DFT results

crystal & space group & case & measured & theory & remark & result \\
\hline
Ti₃NbN₄ & Pm3̄m & - & - & r2SCAN & - & density 6.17 g/cm³; energy above competing phases 61 meV/atom; cohesive energy 6.69 eV/atom; states at Fermi level 0.43 per eV per atom \\
CaYCu₄Si₄ & P4/mmm & - & - & PBEsol & - & volume 15.5 Å³/atom \\
Hg₃BeS₄ & I4̄2m & neutral missing mercury atom (VHg) & - & r2SCAN & - & change of the net moment by a vacancy 0.00 μB \\
Cd3SiO5 & P4/nmm & - & - & r2SCAN & - & electronic permittivity by r2SCAN 4.02 \\
(303̄1)-oriented YMgZn surface & P6̄2m & - & - & r2SCAN & - & work function 3.50 eV \\
Sc3TeS & P21/m & - & - & r2SCAN & - & density 4.61 g/cm³; energy above competing phases 95 meV/atom; cohesive energy 4.76 eV/atom; states at Fermi level 0.66 per eV per atom \\
Mg₃₂MnRh₃₁Si₃₂ & Cm & - & - & r2SCAN & - & formation energy -0.73 eV/atom \\
Rh₃Cu₂ & R3̄m & - & - & r2SCAN & - & spin polarisation of the current, negative for the minority spin 2 %; lowest plasma frequency of any direction 5.20 eV; highest plasma frequency of any direction 6.94 eV; resistivity times mean free path 6.1 10⁻¹⁶ Ω m²; resistivity times mean free path, along the best axis 5.6 10⁻¹⁶ Ω m²; resistivity times mean free path, along the worst axis 7.3 10⁻¹⁶ Ω m² \\
silicon disulfide & P2₁/c & missing sulfur atom (VS) & - & the study of a defect in DD-RSH-CAM (with r2SCAN+rVV10's lattice and size correction) & - & defect's acceptor level by DD-RSH-CAM, above the valence-band top 4.31 eV; defect's deepest level by DD-RSH-CAM, from the nearer band edge 1.34 eV; anion vacancy's donor level below the conduction-band bottom, by DD-RSH-CAM 3.66 eV \\
CaNb2O6 & P21/c & (101) surface & - & r2SCAN & - & adsorption energy of whole H2 in r2SCAN -0.15 eV \\
cubic spinel zinc indate & - & - & - & DD-r2SCANH with spin-orbit coupling & - & excess of the least direct gap over the band gap by DD-r2SCANH 0.02 eV \\
Th2Fe3B6 & Cmmm & no spin & - & r2SCAN & - & formation energy -0.33 eV/atom \\
HfNi₂Al₅ & I4/mmm & - & - & r2SCAN & - & shear modulus 95 GPa; Young's modulus 230 GPa \\
Nb2C & P-3m1 & - & - & r2SCAN & - & lowest optical vibration at Γ 158 cm⁻¹; highest vibration at Γ, without the longitudinal shift 614 cm⁻¹ \\
Ga₂BiAs & I4̄2d & - & - & r2SCAN+rVV10 & - & formation energy -0.19 eV/atom \\
(201̄)-oriented Pd₄Ge surface & P1̄ & - & - & RPBE & - & work function 4.68 eV \\
(110)-oriented Bi₃FeO₆ surface & Cmc2₁ & - & - & r2SCAN & the crystal distorts in a learned potential & semilocal electron affinity 3.41 eV; semilocal ionisation energy 5.24 eV \\
LuAlO3 & Pnma & interstitial Na & - & r2SCAN, against HSE06's band edges & - & defect's donor level, below the conduction-band bottom 1.68 eV; defect's deepest level, from the nearer band edge 1.68 eV \\
CrB-type scandium monosilicide & - & - & - & r2SCAN & - & bulk modulus 107 GPa \\
Ga₂VO₄ & Imma & - & - & r2SCAN+U+rVV10 & - & formation energy -2.18 eV/atom \\
PdTeI & P4₂/mmc & - & - & r2SCAN+rVV10 & - & volume 29.3 Å³/atom \\
(001)-oriented ZnMnSnO₄ surface & P4₁22 & - & - & r2SCAN+U & - & surface energy 1.22 J/m2 \\
BiMn₂O₆ & P3̄1m & - & - & r2SCAN & - & formation energy -1.74 eV/atom \\
Mg₂HgCdS₄ & I4̄ & - & - & r2SCAN+rVV10 & - & bulk modulus 61 GPa \\
LaZn3As3 & Pnma & (100) surface & - & RPBE & - & adsorption energy of H by RPBE 0.78 eV \\
Mg₃WN₄ & Pmn2₁ & - & - & r2SCAN & - & volume 12.8 Å³/atom \\
(11̄1)-oriented Ni₇PtSi₈ surface & P1̄ & no spin & - & r2SCAN+rVV10 & - & surface energy 1.99 J/m2 \\
BaGa₂Se₄ & Cccm & - & - & r2SCAN+rVV10 & - & bulk modulus 32 GPa \\
GeSe & Cmcm & - & GeSe (orthorhombic, Pnma): density 5.6 g/cm³ (298 K) & r2SCAN+D4 & - & density 5.47 g/cm³; energy above competing phases 73 meV/atom \\
AuHf₈Ti₁₅O₄₈ & Cm & - & - & r2SCAN & - & shear modulus 71 GPa; Young's modulus 188 GPa \\
CaZn₄O₅ & P3m1 & - & - & r2SCAN, averaged at 300 K, over all directions & - & mean hole mass 2.08 mₑ \\
CrGeO4 & I41md & (100) surface & - & r2SCAN & - & surface energy 0.99 J/m2 \\